Calculated properties

* HfRuPdGa [I4̄m2]: GGA-PBEsol Debye temperature derived from elastic moduli 327.3 K